Computed values

- ZrRuSn [P-62m]: DFT (r2SCAN) optical reflectivity R at 450 nm 52 %, optical reflectivity R at 550 nm 52 %, optical reflectivity R at 633 nm 52 %, optical reflectivity R at 650 nm 51 %
- Rh4Zn3Ge [I4/mmm]: DFT (r2SCAN) optical reflectivity R at 450 nm 51 %, optical reflectivity R at 550 nm 52 %, optical reflectivity R at 633 nm 48 %, optical reflectivity R at 650 nm 48 %